{"formula": "Sn3SiSe6O2", "sg": "C222", "xc": "r2SCAN meta-GGA", "remark": "doubtful: the cell and its end members may not have kept one structure", "energy of mixing from Sn3SiO8 and Sn3SiSe8 in the C222 structure [meV/atom]": 131.0}
{"formula": "Sn3SiSe5O3", "sg": "C2", "xc": "GGA-PBEsol", "remark": "doubtful: the cell and its end members may not have kept one structure", "energy of mixing from Sn3SiO8 and Sn3SiSe8 in the C222 structure [meV/atom]": 280.6}